ωB97M-V//r2SCAN+rVV10 run on unpassivated clean GaAs(110) surface, reaction SiH4(g) → SiH3* + H* (dissociative adsorption; SiH3 goes to the As atom and H to the Ga atom) at two top atoms that surface each other across a trough (bare Ga and bare As), A = 1.35 nm² per surface cell (remark: not checked against measurements) finished: adsorption energy before reaction, E(adsorbed) − E(separated) = -0.38 eV, reaction energy relative to the separated reactants = -0.28 eV
HSE06-D3(BJ)//r2SCAN+rVV10 run on otherwise hydrogen-covered 4H-SiC(000-1), reaction C2H4(g) → C2H4* (addition to dangling bonds; one C atom bonds to the bare site) at a bare C atom, H bonded to a neighbouring C, A = 0.98 nm² per cell (remark: not checked against measurements) finished: adsorption energy before reaction, E(adsorbed) − E(separated) = -0.26 eV, reaction energy relative to the separated reactants = -1.02 eV
HSE06-D3(BJ)//r2SCAN+rVV10 run on H-covered In0.5Ga0.5P(001)-2×2, reaction H(g) + H* → H2(g) (abstraction by a radical) at a surface P atom, one H on each dimer, 1.28 nm² cell (remark: not checked against measurements; an electron probably moves on adsorption; one random arrangement of the alloy; the surface has already gained unpaired spins) finished: adsorption energy before reaction, E(adsorbed) − E(separated) = -0.58 eV
rev-vdW-DF2//r2SCAN+rVV10 run on H-covered GaN(0001)-(2×2) surface with N adatoms, reaction GeH4(g) + H* → GeH3* + H2(g) (exchange with a surface group; the molecule's H atom bonds to the surface group's H atom, and the rest of the molecule stays on the surface) at a surface N adatom, A = 1.05 nm² per surface cell (remark: not checked against measurements) finished: adsorption energy before reaction, E(adsorbed) − E(separated) = -0.21 eV, E(separated products) − E(separated reactants) = 0.04 eV, ΔE_rxn from the separated reactants to the adsorbed products, prior to desorption = -0.04 eV, desorption energy E_des (gaseous product) = 0.07 eV
HSE06-D3(BJ)//r2SCAN+rVV10 with a CCSD(T) cluster correction run on amorphous SiO2 slab terminated with OH at an areal density of 4.1 nm⁻², etch step (*O)3SiF + CH2F2(g) → (*O)2SiF2 + *OCH2F (CH2F2 breaking the Si-O back bond), site: Si, initial bonds: F 1.58 Å, O 1.60 Å, O 1.61 Å, O 1.63 Å, bond broken: 1.63 Å, cell area: 1.45 nm² (remark: not checked against measurements; one patch of a glass that a learned potential made; one site of one small amorphous model; the reference surface relaxed to a lower form; the surface is metastable, as it has a lower form) finished: E_ads = E(surface + reactant) − E(surface) − E(reactant) = -0.37 eV, reaction energy from separated reactants to product = -1.32 eV
HSE06-D3(BJ)//r2SCAN+rVV10 run on clean Ge(001)-(2×1) surface with Si as the topmost atomic layer, reaction GeH4(g) → GeH3* + H* (dissociative adsorption) at the two atoms of one dimer (bare Si and bare Si), A = 2.56 nm² per surface cell (remark: not checked against measurements) finished: adsorption energy before reaction, E(adsorbed) − E(separated) = -0.56 eV, reaction energy relative to the separated reactants = -2.45 eV
HSE06-D3(BJ)//r2SCAN+rVV10 run on H-terminated Ge(110), reaction PH3(g) + H* → PH2* + H2(g) (exchange with a surface group; the two bonds swap partners) at a surface Ge atom, A = 1.36 nm² per surface cell (remark: not checked against measurements) finished: adsorption energy before reaction, E(adsorbed) − E(separated) = -0.21 eV, E(separated products) − E(separated reactants) = -0.38 eV, ΔE_rxn from the separated reactants to the adsorbed products, prior to desorption = -0.43 eV, desorption energy E_des (gaseous product) = 0.05 eV
rev-vdW-DF2//r2SCAN+rVV10 run on 2×1-reconstructed silicon (001) surface passivated with hydrogen, reaction GeCl2(g) + H* → GeHCl2* (insertion in a surface bond) at a surface Si atom, in-plane supercell area of 2.36 nm² (remark: not checked against measurements) finished: E(pre-reaction complex) − E(surface) − E(gas-phase reactant) = -0.57 eV, reaction energy relative to the separated reactants = -0.76 eV